Calculated properties

Calculations on CuAlOSe (space group P4/nmm) with r²SCAN, with independent particles yield a thin-film extinction coefficient (k) at λ = 365 nm of 1.43 and a film refractive index at 365 nm of 1.91. With HSE06 with spin-orbit coupling where it matters, over all directions, we obtain for YMoO3 (space group Pnma) (remark: without spin-orbit coupling) an electron effective mass of 1.19 m_e. Calculations on Ca2PtN2 (space group Immm) with DFT (r2SCAN) yield a net spin moment of 0.00 μB/atom. With r²SCAN+rVV10, we obtain for TlInS2-III a BTE-calculated LTC along the a axis at 300 K using r2SCAN of 1.83 W m-1 K-1, a b-axis κ_l at T = 300 K obtained by solving the BTE with the r²SCAN functional of 1.83 W m-1 K-1, a c-axis lattice thermal conductivity at 300 K from the Boltzmann transport equation with r2SCAN of 1.30 W m-1 K-1, a Λ_50 at 300 K (phonon BTE, r2SCAN) of 7.9 nm, a Tr(κ_L)/3 of the isotopically pure material at 300 K (BTE, r2SCAN functional) of 1.66 W m-1 K-1 and a τ_4ph⁻¹/τ_tot⁻¹ for heat-carrying modes (r2SCAN-BTE, T = 300 K) of 14.0 %. Calculations on CsAgTe2 (space group C2/m) with strained cells' levels (r²SCAN, without spin-orbit coupling) yield an electron DP constant of 1.1 eV. Calculations on Mg2Al2Se5 (space group P-3m1) with hybrid DFT (HSE06) yield a computed direct band gap of 2.14 eV. Calculations on GaSbO4 (space group P21/c) with Boltzmann equation in r²SCAN yield a r2SCAN BTE coherent share of κ_lat at 300 K of 1.77 %, an anisotropy factor κ_lat(max)/κ_lat(min) at T = 300 K from the BTE with the r2SCAN meta-GGA of 1.56, a smallest principal value of the lattice thermal conductivity tensor at 300 K calculated with the r²SCAN functional of 16.7 W m-1 K-1, an average relative linewidth ⟨Γ/ω⟩ at 300 K from the r2SCAN phonon Boltzmann equation of 1.10 % and a Tr(κ_L)/3 at 300 K from DFT (r2SCAN) and the Boltzmann transport equation of 19.98 W m-1 K-1. With hybrid DFT (HSE06), we obtain for BaLaCuS3 (space group Pnma) a computed direct band gap of 1.92 eV and a computed electronic band gap E_g with SOC included of 1.92 eV.